Calculated properties

Formula; Space group; Case; Method; Remark; Result
C-type yttrium oxide; -; Al substitutional on Y (AlY), Wyckoff 8a site, 6-fold coordinated by O, mean neighbour distance 2.28 Å; HSE06; "a charge may not be stable; the carriers may be the host's own; the host's gap may be too narrow"; "transition level above valence band (+4/+3) 0.33 eV; transition level below conduction band (+4/+3) 5.32 eV; transition level above valence band (+3/+2) 0.36 eV; transition level below conduction band (+3/+2) 5.30 eV"
Pt on Mo's site beside an adatom of H in free-standing monolayer 2H-MoS2; -; -; dielectric-dependent range-separated hybrid r²SCAN; such values missed their lab check; "transition level above valence band (0/-1) 1.88 eV; transition level below conduction band (0/-1) 0.87 eV; transition level relative to the vacuum level (0/-1) -4.78 eV"
CuAu-ordered GaAlAs2; P-4m2; Sb on Ga's site, an ordered alloy; DD-RSH-CAM; -; "transition level above valence band (+2/+1) 0.91 eV; transition level below conduction band (+2/+1) 1.12 eV; transition level above valence band (+1/0) 1.26 eV; transition level below conduction band (+1/0) 0.78 eV"
wurtzite aluminum nitride; -; Y–O complex (YAl–ON), minimum-energy configuration at every charge state; HSE06; not checked against measurements; "transition level above valence band (+1/-1) 5.01 eV; pressure coefficient of the transition level's height above the valence band (+1/-1) 22 meV/GPa; pressure coefficient of the transition level's depth below the conduction band (+1/-1) 22 meV/GPa"
Pt substituting for S in free-standing monolayer 1T-PtS2; -; -; HSE06; "the defect holds the carrier little better than the perfect sheet does; such values missed their lab check"; "transition level above valence band (0/-1) 2.78 eV; transition level below conduction band (0/-1) -0.09 eV; transition level relative to the vacuum level (0/-1) -4.24 eV"
quartz (silica); P3221; S substitutional on O (SO), total spin moment of 1 μB in the +1 charge state and 0 μB in the 0 charge state; DD-r²SCAN; -; "transition level above valence band (+1/0) 3.22 eV; transition level below conduction band (+1/0) 7.36 eV"
beta-Si3N4; P63/m; Rh on Si's site, in its lowest form at each charge; DD-r²SCAN; not checked against measurements; "transition level above valence band (0/-1) 2.58 eV; pressure coefficient of the transition level's height above the valence band (0/-1) 18 meV/GPa; pressure coefficient of the transition level's depth below the conduction band (0/-1) -4 meV/GPa"
zinc-blende ZnSe; F-43m; Zr substitutional on Zn (ZrZn); G0W0@r²SCAN + r²SCAN relaxation energies; "less sure for a partly filled d or f shell; the host's gap may be too narrow; not converged with the cell's size; not checked against measurements"; transition level above valence band (+2/+1) 1.64 eV